First-principles data

compound  symmetry  system  method  result
MnPtNi4  Cmmm  -  AM05  magnetic moment 1.03 μB/atom
Pd2AuTe6  P-31m  biaxially strained by +2.4% in the (0001) plane, cell otherwise fixed  PET-OMAD-S (machine-learned potential)  energy relative to the unstrained cell 14.21 meV/atom; mean in-plane stress, positive in tension 3.698 GPa
AgCuCl6  R-3  at 1.5 GPa  PBEsol+DMFT  largest lasting moment of a d shell in the paramagnet 0.005 μB; largest instantaneous moment of a d shell 0.288 μB
CoCuAuNi2  P4mm  biaxially strained by +1.6% in the (001) plane, cell otherwise fixed  HISS  theoretical band gap 0.00 eV